r²SCAN+rVV10 gives the reaction Hf(NMe2)4 → HfC8H24N4(H)* (in which the surface's O-H bond parts, with what it took from the surface in brackets; Hf(NMe2)4 = tetrakis(dimethylamido)hafnium) at a full inhibitor layer of isopropanol (bound by iPrOH + OH* → C3H7O* + H2O; 5.0 per nm²), less one molecule per cell, on amorphous HfO2 with 6.7 OH per nm² (1.19 nm² cell) (remark: one patch of a glass that a learned potential made) a length of the reacting N–H bond in the transition-state structure of 1.27 Å and a length of the reacting O–H bond in the transition-state structure of 1.25 Å.